Simulation summary

H-passivated 2×1 Si(100) surface with each dimer atom capped by a single H, one impact of a neutral 25 eV H atom, incident along the normal, aimed at a point 0.1 Å from the highest Si atom, on a line that passes 0.58 Å from H 1.4 Å above the top and 0.10 Å from Si at the top, slab at 0 K, at the moment of the greatest force on the projectile / RPBE on r2SCAN geometries (remark: not checked against measurements; the pseudopotentials make the closest collision's repulsion too low; one trajectory, not a mean) / potential energy change ΔE$_{pot}$ from the resting slab and far-off projectile: 20.83 eV
amorphous SiO2 with 1.4 free OH per nm², one impact of a neutral 25 eV Xe atom, incident along the normal, on a line that passes 0.34 Å from O 0.6 Å below the top and 1.46 Å from Si 1.2 Å below the top, slab at 0 K, at the moment of the greatest force on the projectile / r2SCAN+rVV10 on r2SCAN geometries (remark: not checked against measurements; one trajectory, not a mean; a learned potential made the glass) / potential energy change ΔE$_{pot}$ from the resting slab and far-off projectile: 4.92 eV
β-Si$_{3}$N$_{4}$(0001) carrying 6.0 NH$_{2}$ and 6.0 NH per nm² and 5.3 nm⁻² of added HCl, one impact of a neutral 25 eV Ar atom, incident along the normal, aimed at a point 0.1 Å from the highest Si atom, on a line that passes 1.22 Å from H 4.1 Å above the top and 0.33 Å from H 3.1 Å above the top, slab at 0 K, at the moment of the greatest force on the projectile / DFT (r2SCAN) (remark: not checked against measurements; one trajectory, not a mean) / potential energy change ΔE$_{pot}$ from the resting slab and far-off projectile: 5.97 eV
initially bare monoclinic HfO2(-111), after adding 10.7 HF per nm², one impact of a neutral 25 eV Ar atom, incident along the normal, aimed at a point 0.1 Å from the highest Hf atom, on a line that passes 1.08 Å from F 1.5 Å above the top and 1.79 Å from F 0.9 Å above the top, slab at 0 K, at the moment of the greatest force on the projectile / HSE06 on r2SCAN geometries (remark: not checked against measurements; one trajectory, not a mean) / potential energy change ΔE$_{pot}$ from the resting slab and far-off projectile: 11.65 eV
pristine (100) facet of MgO, one impact of a neutral 25 eV Ar atom, incident along the normal, aimed at a point 0.1 Å from the highest atom, which is O, on a line that passes 0.09 Å from O at the top and 0.10 Å from Mg 2.1 Å below the top, slab at 0 K, at the moment of the greatest force on the projectile / DFT (r2SCAN) (remark: not checked against measurements; one trajectory, not a mean) / potential energy change ΔE$_{pot}$ from the resting slab and far-off projectile: 9.18 eV
Mo(110)-(2×1)-O, 0.5 ML O in threefold hollow sites, one impact of a neutral 35 eV Ar atom, incident along the normal, aimed at a point 0.1 Å from the middle of the widest gap between the top atoms, on a line that passes 1.57 Å from Mo 0.1 Å below the top and 1.60 Å from Mo 0.1 Å below the top, slab at 0 K, at the moment of the greatest force on the projectile / RPBE on r2SCAN geometries (remark: not checked against measurements; one trajectory, not a mean) / potential energy change ΔE$_{pot}$ from the resting slab and far-off projectile: 19.59 eV
bare Ru(0001), one impact of a neutral 5 eV O atom, incident along the normal, on a line that passes 0.77 Å from Ru at the top and 1.30 Å from Ru 2.0 Å below the top, slab at 0 K, at the moment of the greatest force on the projectile / r2SCAN+rVV10 on r2SCAN geometries (remark: not checked against measurements; one trajectory, not a mean) / potential energy change ΔE$_{pot}$ from the resting slab and far-off projectile: 2.13 eV
free monolayer of h-BN, one impact of a neutral 25 eV Ne atom, incident along the normal, aimed at a point 0.1 Å from the highest B atom, on a line that passes 0.10 Å from B at the top and 1.38 Å from N at the top, slab at 0 K, at the moment of the greatest force on the projectile / PBEsol on r2SCAN geometries (remark: not checked against measurements; one trajectory, not a mean) / potential energy change ΔE$_{pot}$ from the resting slab and far-off projectile: 14.81 eV
WSe$_{2}$ in the monolayer limit, one impact of a neutral 25 eV H atom, incident along the normal, aimed at a point 0.1 Å from the highest W atom, on a line that passes 1.84 Å from Se at the top and 1.87 Å from Se at the top, slab at 0 K, at the moment of the greatest force on the projectile / DFT (r2SCAN) (remark: not checked against measurements; one trajectory, not a mean) / potential energy change ΔE$_{pot}$ from the resting slab and far-off projectile: 24.67 eV